Computed values

At the DFT (r2SCAN) level, the calcium nickel carbide CaNiC2 [#38] shows a V/N of 12.4 A^3/atom.
According to DFT (r2SCAN), intermetallic Ba2Mg5In3 [#115] has a real part of the relative permittivity at 633 nm of -4.0 and an imaginary relative permittivity (2nk) at 633 nm of 20.
At the DFT (r2SCAN) level, intermetallic MnSn4 [#139] shows a G-modulus of 25.3 GPa, a modulus of elasticity of 65.8 GPa, a ν of 0.30, a ρ of 6.87 g/cm^3, a K of 54.1 GPa and an A_U of 0.30.
At the DFT (r2SCAN) level, SrMgInGe2 [I-4m2] shows a heat of formation of -0.44 eV atom⁻¹.
At the DFT (r2SCAN) level, intermetallic La2YNi2 [#65] shows a volume-normalised absorption cross-section of a small spherical particle in water over 400–700 nm of 16 μm²/μm³ and a volume-normalised absorption cross-section of a small spherical particle in water over 700–1350 nm of 4.5 μm²/μm³.
At the r2SCAN shifted to the HSE06 gap level, the barium titanium niobium oxide BaTi3Nb4O17 [#63] shows a refractive index n along [100] at λ = 589 nm of 2.30, a refractive index along the b axis at 589 nm of 2.33 and a refractive index at 589 nm for light polarized along c of 2.35.
At the DFT (r2SCAN) level, Sc4AuAsTe2 [#10] shows a mean atoms-in-molecules (AIM) charge on Sc of 1.62 e, a mean atoms-in-molecules (AIM) charge on Au of -1.95 e, a mean atoms-in-molecules (AIM) charge on As of -1.84 e and a mean atoms-in-molecules (AIM) charge on Te of -1.34 e.
According to r2SCAN shifted to the HSE06 gap, the dysprosium beryllium chromium sulfide Dy3BeCrS7 [#173] has an ordinary index n_o at 589 nm (E ⊥ c) of 2.89 and a refractive index at 589 nm for light polarized along c of 3.07.
According to r2SCAN + SOC, the lanthanum chromium silicide LaCrSi2 [#63] has a magneto-crystalline anisotropy energy density K_MCA of 0.10 MJ/m³ and a magnetic anisotropy ΔE of 0.052 meV per magnetic atom.
According to DFT (r2SCAN), KCuP2S5 [#14] has a mean atoms-in-molecules (AIM) charge on K of 0.86 e, a mean atoms-in-molecules (AIM) charge on Cu of 0.56 e, a mean atoms-in-molecules (AIM) charge on P of 1.34 e and a mean atoms-in-molecules (AIM) charge on S of -0.82 e.
At the r2SCAN+rVV10 level, AgPd4Te8 [F-43m] shows an ε_2^inter(3 eV) of 9.2 and an ε_2^inter(5 eV) of 3.8.
At the r2SCAN+rVV10 level, KLi2SbI6 [#148] shows a mean Bader atomic volume of potassium of 23.1 Å³, a mean Bader atomic volume of lithium of 4.2 Å³, a mean Bader atomic volume of antimony of 22.8 Å³ and a mean Bader atomic volume of iodine of 51.7 Å³.
According to DFT (r2SCAN), the sodium ruthenium oxide Na3RuO5 [#152] has an electron DOS mass m_de of 21 m0, a N_c at 300 K of 2.5e+21 per cm³, a splitting between the lowest CB and the next like-spin CB of 0.00 eV, a hole effective mass m_p* of 28 m0, a m_dh* of 15 m0 and an effective density of states at the valence band edge at 300 K of 1.5e+21 per cm³.
At the r2SCAN+rVV10 shifted to the HSE06 gap level, Cs3Pb2I2Br5 [#139] shows a refractive index extrapolated to infinite wavelength of 2.02, an electronic contribution to the dielectric constant of 4.08, an optical constant n at 589 nm of 2.17, an optical anisotropy Δn in the long-wavelength limit of 0.025, an optical anisotropy Δn (589 nm) of 0.009 and a threshold energy for direct absorption of 1 per micrometer of 2.53 eV.
According to DFT (r2SCAN), Zr4C2Te [#166] has a bulk resistivity times mean free path along the axis where the product is largest of 83.3 ×10⁻¹⁶ Ω m² and a spin polarization P of the electric current of 27 %.
At the r2SCAN+U level, K2NpI4Cl2 [C2/m] shows an electric field gradient V_zz at K of -1.05 ×10²¹ V/m², an EFG asymmetry parameter η at the K site of 0.00, a magnitude of the K quadrupole coupling constant of 1.53 MHz, a highest zero-field quadrupole resonance frequency of the K nuclei of 0.763 MHz, an electric field gradient V_zz at I of 13.1 ×10²¹ V/m² and an EFG asymmetry parameter η at the I site of 0.57.